formula & system & method & remark & ²H C_Q [MHz] & asymmetry η_Q of the quadrupole coupling tensor \\
\hline
amorphous multicomponent oxide with In, Ga and Zn cations in a mole ratio of 3:1:2 & H atom (neighbours In at 1.96 Å (which has 5 O), In at 2.25 Å (5 O), In at 2.37 Å (5 O); nearest O at 2.64 and 2.67 Å) at an O vacancy holding two H (charge +2; as one H on metal and a hydroxyl; the missing O was bonded to 4 In; nearest metals In at 2.1 Å, In at 2.3 Å, In at 2.3 Å, In at 2.6 Å and Ga at 3.5 Å) & LAK on r2SCAN geometries & such values missed their lab check, which had only other elements; a learned potential made the glass & 0.029 & 0.27 \\
amorphous multicomponent oxide with In, Ga and Zn cations in a mole ratio of 2:1:3 & H atom (neighbours Zn at 1.61 Å (which has 3 O), Zn at 1.80 Å (3 O); nearest O at 2.65 and 2.66 Å) at an O vacancy holding one H (charge -1; as H on metal; the missing O was bonded to 2 In and 2 Zn; nearest metals Zn at 1.5 Å, In at 1.7 Å, Zn at 2.1 Å, In at 2.5 Å and In at 3.5 Å) & LAK on r2SCAN geometries & such values missed their lab check, which had only other elements; a learned potential made the glass; it may ionize in a larger cell; metals trap two of the electrons, and in HSE06 such forms are almost never as stable as charge +1 & 0.057 & 0.51 \\